| crystal | system | method | remark | result |
|---|---|---|---|---|
| clean (0001) surface of β-Si3N4 | Si atom (bonded to 3 C and Cl) of intact adsorbed SiMe3Cl, coverage = 0.67/nm2 | r2SCAN ΔSCF on r2SCAN+rVV10 geometries | not checked against measurements; the surface is metastable, as it has a lower form; at best metastable, as a reacted form is lower | Si 2p3/2 binding energy minus that of Si bonded to 3 C and one Cl in Si(CH3)3Cl gas 0.60 eV; initial-state part of the Si 2p3/2 shift (relative to Si bonded to 3 C and Cl in gaseous SiMe3Cl) 1.80 eV; final-state (screening) part of the Si 2p3/2 shift (relative to Si bonded to 3 C and Cl in gaseous SiMe3Cl) -1.20 eV |
| clean NiAl(110) surface | Si atom (bonded to 2 H and 2 N, and to 2 Ni of the surface) of intact adsorbed SiH2(NMe2)2, coverage = 1.08/nm2 | RPBE ΔSCF on r2SCAN+rVV10 geometries | not checked against measurements | core-level Si 2p3/2 binding-energy shift (relative to Si bonded to 2 H and 2 N in gaseous SiH2(NMe2)2, after adding the adsorbate-free surface's work function) -0.68 eV |
| clean α-Al2O3(0001) slab | Si atom (bonded to H and 3 Cl, and to O of the surface) of intact adsorbed SiHCl3, coverage = 0.73/nm2 | PBEsol ΔSCF on r2SCAN+rVV10 geometries | not checked against measurements; at best metastable, as a reacted form is lower; a bond of the surface opens | Si 2p3/2 XPS peak shift on the binding-energy scale (zero at Si bonded to H and 3 Cl in gas-phase SiHCl3) -0.83 eV |
| clean Cu(111) | Si atom (in ClSi; bonded to Cl, and to 3 Cu of the surface) of reacted SiCl2 (split into ClSi (on Cu) and Cl (on Cu)), coverage = 1.14/nm2 | RPBE ΔSCF on r2SCAN+rVV10 geometries | not checked against measurements; other products may be lower | shift in Si 2p3/2 core ionisation energy (binding energy plus adsorbate-free surface work function) relative to silicon attached to 2 Cl in SiCl2 gas -4.78 eV |
| bare RuAl(110) | Si atom (in C6H15O3Si; bonded to 3 O, and to Ru of the surface) of reacted Si(OEt)4 (split into C6H15O3Si (on Al and Ru) and C2H5O (on Al and Ru)), coverage 1.00 per nm² | PBEsol ΔSCF on r2SCAN+rVV10 geometries | not checked against measurements; other products may be lower | core-level Si 2p3/2 binding-energy shift (relative to Si bonded to 4 O in gaseous Si(OEt)4, after adding the adsorbate-free surface's work function) -1.28 eV |
| α-cristobalite SiO2(101) with 4.9 single silanols per nm² | Si atom (in C6H14NSi; bonded to N and 2 C, and to O of the surface) of the adsorbed product of the step O-H* + SiMe3(NC4H8) → O-SiMe2(NC4H8)* + CH4, coverage 0.61 per nm² | PBEsol ΔSCF on r2SCAN+rVV10 geometries | not checked against measurements; the product may have lower forms | core-level Si 2p3/2 binding-energy shift (relative to Si bonded to N and 3 C in gaseous SiMe3(NC4H8)) 1.20 eV |
| bare TiSi2 (001) substrate (C54 phase) | Si atom (bonded to H and 3 C) of intact adsorbed SiHMe3, coverage = 0.64/nm2 | RPBE ΔSCF on r2SCAN+rVV10 geometries | not checked against measurements; the thin slab distorts; the surface is metastable, as it has a lower form; at best metastable, as a reacted form is lower | core-level Si 2p3/2 binding-energy shift (relative to Si bonded to H and 3 C in gaseous SiHMe3, after adding the adsorbate-free surface's work function) -1.00 eV |
| bare Si(100) slab with p(2×2) dimer buckling | Si atom (in SiH3; bonded to 3 H, and to Si of the surface; one of 2 alike) of reacted Si2H6 (split into 2 × SiH3 (on Si)), coverage = 0.85/nm2 | r2SCAN ΔSCF on r2SCAN+rVV10 geometries | not checked against measurements; other products may be lower | ΔBE(Si 2p3/2) vs. Si bonded to 3 H and Si in Si2H6(g) -1.65 eV; initial-state Si 2p3/2 binding energy shift with respect to Si bound to 3 H and another Si in gaseous Si2H6 0.35 eV; core-hole screening contribution to the Si 2p3/2 binding energy shift with respect to Si bound to 3 H and another Si in gaseous Si2H6 -2.00 eV |
| a-InGaZnO4 (6.9 OH/nm²) | Si atom (in H8NSi3; bonded to 2 H and N, and to O of the surface) of reacted trisilylamine (split into H8NSi3 (on O) and H (on Ga)), coverage = 0.86/nm2 | PBEsol ΔSCF on r2SCAN+rVV10 geometries | not checked against measurements; one small patch, and a learned potential made the glass; the surface is metastable, as it has a lower form; other products may be lower | shift in Si 2p3/2 binding energy from that of Si bonded to 3 H and N in SiH3(NSi2H6) vapor -1.03 eV |
| bare Pd(111) | Si atom (in C3H9Si; bonded to 3 C, and to Pd of the surface) of the adsorbed product of the step SiMe3(NMe2) → SiMe3* + NMe2*, coverage 0.95 per nm² | RPBE ΔSCF on r2SCAN+rVV10 geometries | not checked against measurements; the product may have lower forms | core-level Si 2p3/2 binding-energy shift (relative to Si bonded to N and 3 C in gaseous SiMe3(NMe2), after adding the adsorbate-free surface's work function) -1.42 eV |
| hydroxylated anatase TiO2(001), with 4.7 terminal OH per nm² | Si atom (bonded to N and 3 C) of intact adsorbed SiMe3(NMe2), coverage 0.78 per nm² | PBEsol ΔSCF on r2SCAN+rVV10 geometries | not checked against measurements; the real surface's full reconstruction is left out; at best metastable, as a reacted form is lower | Si 2p3/2 core-level shift relative to Si bonded to N and 3 C in gas-phase SiMe3(NMe2) 0.00 eV |
| Ir(111) surface with a 1/4 ML (2×2) oxygen overlayer in fcc hollow sites | Si atom (in C6H15O3Si; bonded to 3 O, and to O of the surface) of reacted Si(OEt)4 (split into C6H15O3Si (on Ir and O) and C2H5O (on Ir)), coverage = 0.98/nm2 | r2SCAN ΔSCF on r2SCAN+rVV10 geometries | not checked against measurements; other products may be lower | core-level Si 2p3/2 binding-energy shift (relative to Si bonded to 4 O in gaseous Si(OEt)4, after adding the adsorbate-free surface's work function) -0.42 eV; initial-state part of the Si 2p3/2 shift (relative to Si bonded to 4 O in gaseous Si(OEt)4, after adding the adsorbate-free surface's work function) 1.49 eV; final-state (screening) part of the Si 2p3/2 shift (relative to Si bonded to 4 O in gaseous Si(OEt)4, after adding the adsorbate-free surface's work function) -1.91 eV |